{"formula": "Zr₂Ga intermetallic", "sg": "I4/mcm", "case": "structure optimized with r2SCAN", "xc": "HSE06 + Boltzmann transport with a constant mean free path", "remark": "not checked against measurements", "[ρ(B) − ρ(0)]/ρ(0) (orbital, B ⊥ J, mean of three axes, Bλ = 100 T nm) [%]": 3.1, "[ρ(B) − ρ(0)]/ρ(0) (orbital, B ⊥ J, mean of three axes, Bλ = 1000 T nm) [%]": 55, "longitudinal orbital magnetoresistance Δρ/ρ at Bℓ = 100 T nm, averaged over three axes [%]": 1.3, "longitudinal orbital magnetoresistance Δρ/ρ at Bℓ = 1000 T nm, averaged over three axes [%]": 22}
{"formula": "gas-phase dissociation Si(OH)2(OMe)2 → Si(OH)2(OMe) + OCH3", "xc": "B2GP-PLYP-D3(BJ)//ωB97X-D3(BJ)", "remark": "not checked against measurements", "energy required to break the bond at T = 0 K [eV]": 5.30}
{"formula": "amorphous HfO2 with 6.7 OH per nm²", "case": "tetrakis(tert-butoxo)hafnium adsorbed on a full inhibitor layer of (dimethylamino)trimethylsilane (bound by SiMe3(NMe2) + H* → SiC3H9* + C2H7N; 2.5 per nm²), less one molecule per cell,, 1.19 nm² cell", "xc": "transition-state theory on HSE06-D3(BJ)//r2SCAN+rVV10", "remark": "not checked against measurements; crowded by its periodic images; one patch of a glass that a learned potential made; with estimated vibrations", "activation energy of non-dissociative desorption at 250 °C (Arrhenius) [eV]": 1.34, "log10 of the rate coefficient for molecular desorption in s⁻¹ at 150 °C": 4.8, "log10 of the rate coefficient for molecular desorption in s⁻¹ at 250 °C": 7.9, "log10 of the rate coefficient for molecular desorption in s⁻¹ at 350 °C": 9.9}
{"formula": "amorphous indium gallium zinc oxide with an atomic ratio of In:Ga:Zn = 1:1:2", "case": "O atom (bonded to 2 In and 1 Ga at 1.88 to 2.16 Å), no defects, quench #3", "xc": "HSE06 on r2SCAN geometries", "remark": "such values missed their lab check; a learned potential made the glass", "C_Q(¹⁷O) [MHz]": 3.47}
{"formula": "single Pt adatom on Pt(110)-(1×2), with missing rows", "xc": "PBEsol", "remark": "the same calculation in r2SCAN+rVV10 missed its lab check on barriers", "adatom migration barrier for hopping in the most favorable direction [eV]": 1.172, "hopping diffusion barrier along the second easiest direction [eV]": 1.611}
{"formula": "gas-phase dissociative ionization e⁻ + TiMe4 → TiMe3⁺ + CH3 + 2 e⁻", "xc": "ωB97M-V//ωB97X-D3(BJ)", "remark": "not checked against measurements", "thermodynamic threshold (T = 0 K) [eV]": 9.59}
{"formula": "(B, Y)-codoped w-AlN with B on 12.5% and Y on 12.5% of cation sites", "case": "fully relaxed, one Al₃₆B₆Y₆N₄₈ SQS, lowest unconstrained polarization switching pathway found for 48 f.u.", "xc": "LDA", "remark": "not checked against measurements", "polarisation switching barrier [meV per formula unit]": 58.6}
{"formula": "Al3Zr", "sg": "I4/mmm", "case": "interstitial Al, D023 structure", "xc": "r2SCAN + dilute-defect thermodynamics", "remark": "not checked against measurements; a host atom left its site as it relaxed", "effective energy of formation of the defect at low temperature, stoichiometric crystal [eV]": 2.25}
{"formula": "diamond cubic Si", "case": "Y_Si, charge 0, spin 1/2, about C1 symmetry, nucleus: Si with 3 Si at 2.30 to 2.34 Å and 1 Y at 2.70 Å, 5.12 Å from the atom with the most spin", "xc": "PBEsol on HSE06 geometries", "remark": "sensitive to the k-mesh", "net unpaired spin inside the atomic Voronoi polyhedron [electrons]": 0.097}
{"formula": "amorphous SiO2 with 4.1 OH per nm²", "case": "reaction MeSH → SMe* + H* (by S-H scission, opening one of the surface's Si-O bonds; MeSH = methanethiol), 1.45 nm² cell", "xc": "ωB97M-V//r2SCAN+rVV10", "remark": "not checked against measurements; one patch of a glass that a learned potential made; the slab has a lower form", "reaction energy with the products still adsorbed, referenced to the separated reactants [eV]": 0.14}
{"formula": "pair of bare W(110) and, as its reference, amorphous HfO₂ with 6.7 OH/nm²", "case": "initial uptake of tetrakis(dimethylamido)hafnium after the inhibitor (diethylamino)trimethylsilane (100 Pa; a full layer wherever it stays), precursor gas at 10 Pa", "xc": "transition-state theory on rev-vdW-DF2//r2SCAN+rVV10 (no better than guessing on published processes)", "remark": "this method missed its lab check on sticking probabilities; first steps on ideal surfaces, not a film's selectivity; one patch of a glass that a learned potential made; this approach missed its lab check on selectivity; uptake on W(110) may be too high", "decadic logarithm of the uptake rate ratio r(W(110))/r(HfO₂) at 150 °C": -19.3, "decadic logarithm of the uptake rate ratio r(W(110))/r(HfO₂) at 250 °C": -17.7, "decadic logarithm of the uptake rate ratio r(W(110))/r(HfO₂) at 350 °C": -16.4}
{"formula": "clean W(110) surface", "case": "reaction [C5H7O2]* + Mo(NMe2)4 → NMe2* + [C5H7O2]Mo(NMe2)3* (Mo(NMe2)4 = tetrakis(dimethylamido)molybdenum) at a full inhibitor layer of acetylacetone (enol) (bound by Hacac → C5H7O2* + ½ H2; 2.7 per nm²), less one molecule per cell,, A = 1.48 nm² per cell", "xc": "optB88-vdW//r2SCAN+rVV10", "remark": "not checked against measurements; from a constrained structure, not a true saddle", "E_TS − E(separated reactants) [eV]": 1.48}
{"formula": "MgF2", "sg": "P42/mnm", "case": "(001) surface, rutile-type structure, 18.2 Å slab, relaxed in the 1×1 cell, cut between atomic planes 1.52 Å apart, with Mg and F outermost on both sides", "xc": "r2SCAN", "remark": "on a k-mesh that may miss the band edges", "theoretical slab band gap including surface states [eV]": 6.93}
{"formula": "oxygen-deficient Al-doped rutile TiO₂ (2 Ti-site Al and 1 O vacancy in 16 f.u.)", "case": "lowest arrangement found, (110) film strained 50% of the way to the lattice of IrO2, space group Cm", "xc": "PBEsol", "remark": "not checked against measurements; the rutile cell can't hold a distortion that may lower it; for one orientation of the dopants", "ΔE_strain relative to the unstrained structure [meV per formula unit]": 39.9, "average biaxial stress (+ tensile, − compressive) [GPa]": 5.1, "in-plane film strain due to the basal lattice mismatch (positive if tensile) [%]": -1.17, "in-plane epitaxial strain applied through c (positive for tension) [%]": 3.78}
{"formula": "Si0.5Ge0.5(100)-(2×1), with one H on each dimer atom", "case": "etch step (*Si)GeF3 + HF(g) → *SiH + GeF4(g) (HF breaking the last Ge-Si back bond; once the site has reacted with 2 HF), at a site where one Ge atom starts bonded to F at 1.72, F at 1.74, F at 1.74, Si at 2.39 Å, 1.22 nm² cell", "xc": "ωB97M-V//r2SCAN+rVV10", "remark": "r2SCAN+rVV10 missed its lab check on barriers; a lower path may exist; one random arrangement of the alloy", "activation energy from the adsorbed state [eV]": 2.33, "transition-state energy vs. reactants at infinite separation [eV]": 1.94, "E_a,rev (from the adsorbed products) [eV]": 2.02}
{"formula": "BuOH adsorbed on β-Si3N4(0001) with 6.0 F and 6.0 NH per nm²", "case": "coverage 0.67 per nm², intact", "xc": "r2SCAN+rVV10", "shortest O-H···F hydrogen bond length, from adsorbate H to acceptor F [Å]": 1.88}